We ran DFT-r2SCAN on Hf on the Ti site (Hf(Ti)) (site 2 of 2) in Co2GaIr2Ti2Zn (space group No. 115) (1 in 8) and found that its density of states within about 0.4 eV of the Fermi level is 0.351 states/eV per atom, its spin polarisation near the Fermi level is 47.10 %, its net spin moment of the cell is 4.639 μB and its largest spin moment on one atom is 1.131 μB.
When N7Ti2Zr5 (space group No. 139) is calculated with DFT-PBEsol, the density of states within about 0.4 eV of the Fermi level is 0.379 states/eV per atom, the shear modulus (Hill average) is 169.3 GPa, the Young's modulus (Hill average) is 420.2 GPa, the elastic constant C11 is 488.8 GPa, the elastic constant C12 is 214.2 GPa and the elastic constant C13 is 111.8 GPa.
When Mn8NbRu3 (space group No. 156) is calculated with DFT (LDA), the density of states within about 0.4 eV of the Fermi level is 1.169 states/eV per atom.
We ran r²SCAN+SOC on a neutral Pd vacancy defect (Vac(Pd)) (site 2 of 3) in AsLa2Pd4Sb3 (space group No. 115) (30-atom cell) and found that its density of states within about 0.4 eV of the Fermi level is 0.393 states/eV per atom.
When Cu3Ga2Y2 (space group No. 12) is calculated with DFT (LDA), the density of states within about 0.4 eV of the Fermi level is 0.516 states/eV per atom.
We ran rev-vdW-DF2 on a neutral Ca vacancy defect (Vac(Ca)) in CaPd2Sn (space group No. 194) (32-atom cell) and found that its density of states within about 0.4 eV of the Fermi level is 0.501 states/eV per atom.
When a neutral Cu-on-Au antisite in PtAu2Cu4 (space group I4/mmm) (28-atom cell) is calculated with DFT-PBEsol, the density of states within about 0.4 eV of the Fermi level is 0.345 states/eV per atom.
When a neutral Mo antisite on the Co site (Mo(Co)) (next to 6 Co, 1 Mo, 2 Ni and 3 Ti) in Co6MoNi3Ti2 (space group No. 160) (36-atom cell) is calculated with DFT (LDA), the density of states within about 0.4 eV of the Fermi level is 1.023 states/eV per atom.
When a neutral Se vacancy defect (Vac(Se)) (site 3 of 3) in Hf2Se3Te3Ti (space group No. 156) (36-atom cell) is calculated with r²SCAN+D3(BJ), the density of states within about 0.4 eV of the Fermi level is 0.321 states/eV per atom.
We ran rMS-RPBEl on a neutral Y antisite on the Zn site (Y(Zn)) in Co2Y2Zn (space group No. 127) (30-atom cell) and found that its density of states within about 0.4 eV of the Fermi level is 0.865 states/eV per atom.
When Cu on the Au site (Cu(Au)) (next to 11 Au and 1 Ir) in Au8Ir (space group No. 139) (12.5% Cu) is calculated with AM05, the density of states within about 0.4 eV of the Fermi level is 0.557 states/eV per atom.
We ran r²SCAN+SOC on Cl on the N site (Cl(N)) (site 1 of 2) in gamma-N3Nb4 (space group No. 139) (1 in 15) and found that its density of states within about 0.4 eV of the Fermi level is 0.386 states/eV per atom.
When IrLa3Pt2 (space group No. 12) is calculated with DFT (LDA), the density of states within about 0.4 eV of the Fermi level is 0.606 states/eV per atom.
When Ag5AuSn2 (space group No. 38) is calculated with DFT-r2SCAN (remark: doubtful), the density of states within about 0.4 eV of the Fermi level is 0.296 states/eV per atom.
We ran HISS on S on the N site (S(N)) (site 1 of 5) in CN5Ta5W (space group No. 6) (1 in 10) and found that its density of states within about 0.4 eV of the Fermi level is 0.161 states/eV per atom.
We ran DFT-PBEsol on Cu2MgSc (space group No. 225) and found that its density of states within about 0.4 eV of the Fermi level is 0.640 states/eV per atom.
We ran DFT-HSE06 on a neutral In antisite on the Ni site (In(Ni)) (site 2 of 2) in InNi6Sb (space group No. 187) (24-atom cell) and found that its density of states within about 0.4 eV of the Fermi level is 0.408 states/eV per atom.
We ran N12 on Si substituting for Ga (5-fold site) in La2Cu4Ga3Sn (space group C222) (1 in 9) and found that its density of states within about 0.4 eV of the Fermi level is 0.533 states/eV per atom.
When a neutral Hf vacancy defect (Vac(Hf)) (6-fold site) in GeHf3N2 (space group No. 194) (48-atom cell) is calculated with DFT-PBEsol, the density of states within about 0.4 eV of the Fermi level is 0.330 states/eV per atom.
We ran DFT (LDA) on Ni2Pb3SnZn (space group No. 8) and found that its density of states within about 0.4 eV of the Fermi level is 0.448 states/eV per atom.
We ran WC on Au2Nb3 (space group No. 139) and found that its density of states within about 0.4 eV of the Fermi level is 0.670 states/eV per atom.
When a neutral Zr vacancy defect (Vac(Zr)) (next to 6 N) in CN4NbZr4 (space group No. 166) (30-atom cell) is calculated with DFT-r2SCAN, the density of states within about 0.4 eV of the Fermi level is 0.249 states/eV per atom.
When Se on the O site (Se(O)) (site 2 of 5) in O7WY3 (space group No. 20) (1 in 28) is calculated with DFT-PBEsol, the density of states within about 0.4 eV of the Fermi level is 0.062 states/eV per atom.
When Hf3Ru4Al (space group R-3m) is calculated with r²SCAN+D3(BJ)+SOC, the density of states within about 0.4 eV of the Fermi level is 0.403 states/eV per atom.